Calculations on Li3SbO4 (P2/c) with DD-RSH-CAM with spin-orbit coupling yield a theoretical DD-RSH-CAM Eg(min. direct) − Eg(fundamental) of 0.18 eV.
With DD-RSH-CAM with spin-orbit coupling, we obtain for tetragonal ZnBe₃Te₄ (I-42m, tetragonal) a theoretical DD-RSH-CAM Eg(min. direct) − Eg(fundamental) of 0.00 eV.